We ran optB88-vdW//rev-vdW-DF2 on C<sub>2</sub>H<sub>5</sub>* dissociation to C<sub>2</sub>H<sub>4</sub>* + H* over the hexagonal MoSi<sub>2</sub>(10-11) surface with Si termination (remark: the same calculation in rev-vdW-DF2 missed its lab check; the surface itself rearranges) and found that its reaction barrier measured from the adsorbed reactant is 1.36 eV.
When the dissociation of adsorbed N(CH<sub>3</sub>)<sub>2</sub> into adsorbed CH<sub>3</sub>NCH<sub>2</sub> and H on Mo(111) is calculated with RPBE//rev-vdW-DF2, the reaction barrier measured from the adsorbed reactant is 0.64 eV.